Calculated properties

Within LDA, Pt substituting for Ni (site 2 of 2) in α-NiMoO4 (C2/m) (1 in 4) (remark: doubtful: it includes the strain energy of another functional's geometry) is found to have a substitution energy of 2.5 eV. Manganese at the scandium position (Mn(Sc)) (site 2 of 5) in tetragonal Sc12FeAl3 (P4/mmm) (1 out of 24) was studied in GGA-PBEsol, where its substitution energy equals 0.7 eV. Within r²SCAN, Se substituting for O (site 3 of 5) in Gd3TaO7 (C2221) (1 in 28) is found to have a substitution energy of 5.2 eV. Within r²SCAN, iron at the nickel position (Fe(Ni)) (site 4 of 4) in tetragonal Ni9Sn2Sb (P4/mmm) (1 out of 36) is found to have a substitution energy of 0.6 eV.